DFT results

crystal	case	theory	remark	result
tin on the indium site with added hydrogen near the interface of a-HfO2 on a-In3GaZn2O8	depth in a-In3GaZn2O8 = 1.5 Å, relative to interface 1	HSE	one site in one model; one charge is only metastable; this method missed its lab check	trap energy E_T − E_V for the +2/+1 transition, with respect to the a-In3GaZn2O8 valence band 2.74 eV; trap energy E_T − E_V for the +2/0 transition, with respect to the a-In3GaZn2O8 valence band 2.49 eV
interstitial H near the interface of amorphous Al2O3 on amorphous In3GaZn2O8	0.5 Å into the amorphous In3GaZn2O8 from interface 1, bonded to 1 O at charge +1, bonded to 1 Ga + 1 Zn at charge -1	HSE	one site in one model; one charge is only metastable; this method missed its lab check	trap energy E_T − E_V for the +1/0 transition, with respect to the a-In3GaZn2O8 valence band 5.75 eV; (+1/0) charge transition level below the CBM of amorphous In3GaZn2O8 -3.49 eV; trap energy E_T − E_V for the +1/0 transition, with respect to the a-Al2O3 valence band 5.58 eV; (+1/0) charge transition level below the CBM of amorphous Al2O3 -0.14 eV; trap energy E_T − E_V for the +1/-1 transition, with respect to the a-In3GaZn2O8 valence band 3.87 eV; (+1/-1) charge transition level below the CBM of amorphous In3GaZn2O8 -1.61 eV